r2SCAN+rVV10 gives manganese incorporated on the copper sublattice in LaCu2Sb2S2O4 [Fmmm] (1 out of 6) a substitution energy of -1.76 eV.